DFT results

Q: What does vdW-DF-cx give for AgIrS2 (P-3m1)?
A: The calculated band gap is 0.37 eV.